| Crystal | Case | Theory | Remark | Atoms-in-molecules (AIM) charge on O in the ground state [e] | Final-state partial charge on O from Bader analysis, including the charge of the core hole [e] |
|---|---|---|---|---|---|
| clean m-HfO₂(001) | surface O atom (bonded to H and 2 Hf; 0.2 Å above the adsorbate-free surface's top heavy atom) beside reacted H2O (split into OH (on Hf) and H (on O)), at a coverage of 0.95/nm² | r²SCAN on r²SCAN+rVV10 geometries | the surface is metastable, as it has a lower form; other products may be lower | -1.33 | -0.85 |